{"formula": "monoclinic Mg₂Si₅O₁₂", "sg": "P2/c", "xc": "r2SCAN", "shear modulus [GPa]": 50, "Young's modulus [GPa]": 110}
{"formula": "monoclinic Mo₂Al₂BiSmO₁₂", "sg": "P2₁", "xc": "r2SCAN", "shear modulus [GPa]": 96, "Young's modulus [GPa]": 241}
{"formula": "orthorhombic W₃B₄ (tungsten boride)", "sg": "Immm", "xc": "r2SCAN", "shear modulus [GPa]": 184, "Young's modulus [GPa]": 470}
{"formula": "orthorhombic Pb₃Sn₂ intermetallic", "sg": "Cmcm", "xc": "r2SCAN", "shear modulus [GPa]": 11.9, "Young's modulus [GPa]": 32.7}